Simulation summary

Q: What does transition-state theory on HSE06-D3(BJ)//r²SCAN+rVV10 give for the reaction C3H9Si* + H2O → C3H10OSi + H* at a full inhibitor layer of (dimethylamino)trimethylsilane (bound by SiMe3(NMe2) + H* → SiC3H9* + C2H7N; 2.8 per nm²) on a-SiO$_{2}$ (4.1 OH/nm²) (surface cell area 1.45 nm², p = 10 Pa) (remark: r2SCAN+rVV10 missed its lab check on layers' densities and losses; one patch of a glass that a learned potential made; the loss may only thin the layer; the slab has a lower form)?
A: The log10 of net reaction events per site per second at 150 °C, disregarding competing reactions is -15.0, the log10 of net reaction events per site per second at 250 °C, disregarding competing reactions is -12.0, the log10 of net reaction events per site per second at 350 °C, disregarding competing reactions is -10.0 and the log10 of net reaction events per site per second at 450 °C, disregarding competing reactions is -8.5.

Task: estimate the transition-state theory on optB88-vdW//r²SCAN+rVV10 result for the reaction [C4H10O3P]H* + HfI4 → [C4H10O3P]HfI3* + HI at a full inhibitor layer of butylphosphonic acid (bound by BuPO3H2 → PC4H10O3* + ½ H2; 5.7 per nm²) on clean Ru(0001) (surface cell area 1.57 nm², p = 10 Pa) (remark: not checked against measurements; from a constrained structure, not a true saddle; the final products' energy is unknown; the reference layer relaxed to a lower form; with estimated vibrations).
Answer: log10 of net reaction events per site per second at 150 °C, disregarding competing reactions -42.2, log10 of net reaction events per site per second at 250 °C, disregarding competing reactions -34.5 and log10 of net reaction events per site per second at 350 °C, disregarding competing reactions -29.2

Q: What does transition-state theory on r²SCAN+rVV10 give for the reaction pyrrole → NC4H4* + H* (by N-H scission) on amorphous Al2O3 with 7.2 OH per nm² (1.11 nm² cell, gas at 10 Pa) (remark: this method missed its lab check on sticking probabilities; includes a surface proton's move; one patch of a glass that a learned potential made; the product can fall back, so it assumes a further step that takes 1 s; the slab has a lower form; with estimated vibrations)?
A: The log10 of net reaction events per site per second at 150 °C, disregarding competing reactions is -16.9, the log10 of net reaction events per site per second at 250 °C, disregarding competing reactions is -16.3, the log10 of net reaction events per site per second at 350 °C, disregarding competing reactions is -15.9 and the log10 of net reaction events per site per second at 450 °C, disregarding competing reactions is -15.7.

Task: estimate the transition-state theory on optB88-vdW//r²SCAN+rVV10 result for the reaction [C4H9S]* + Ru(PhEt)(Et-chd) → [C4H9S]Ru(PhEt)* + Et-chd (Ru(PhEt)(Et-chd) = (1-ethyl-1,4-cyclohexadiene)(ethylbenzene)ruthenium) at a full inhibitor layer of butanethiol (bound by BuSH → C4H9S* + ½ H2; 5.6 per nm²) on bare TiN(100) (1.78 nm² cell, gas at 10 Pa) (remark: not checked against measurements; from a constrained structure, not a true saddle; its electronic state is in doubt; the final products' energy is unknown; the reference layer relaxed to a lower form; with estimated vibrations).
Answer: log10 of net reaction events per site per second at 150 °C, disregarding competing reactions -72.2, log10 of net reaction events per site per second at 250 °C, disregarding competing reactions -58.7 and log10 of net reaction events per site per second at 350 °C, disregarding competing reactions -49.4